At the PBEsol level, Fe_4 cluster on 1L-WS2 (lowest-energy structure found, unreacted with the surface) (remark: the same calculation in r2SCAN+rVV10 missed its lab check; rests on an intact structure that is metastable against reacting with the surface) shows an energy to detach one atom as an isolated adatom of 1.72 eV and an energy to split into adsorbed clusters of 2 and 2 atoms of 2.14 eV.

According to rev-vdW-DF2, Fe5 cluster adsorbed on clean GaAs(110) (lowest-energy structure found, unreacted with the surface) (remark: the same calculation in r2SCAN+rVV10 missed its lab check; an atom lies within the surface; a larger cell may hold a lower, longer shape; rests on an intact structure that is metastable against reacting with the surface; the heaped form may be barely stable, or a saddle) has an energy to detach one atom as an isolated adatom of 0.29 eV.